Calculations on 3C-SiC:NV⁻ (side Sn, back Sn, strain ε = (+2%, +2%, 0%)) with r2SCAN energies of spin-polarised determinants yield an E_singlet − E_triplet of 0.11 eV.
With r2SCAN broken-symmetry total energies, we obtain for NV⁻ in diamond with cap Ge, 3.55% ¹³C an E_singlet − E_triplet of 0.15 eV.
Calculations on the NV⁻ center in 3C-SiC with C at a back site under (−1, −0.8, +0.5)% strain with r2SCAN with broken-symmetry determinants yield an E_singlet − E_triplet of 0.12 eV.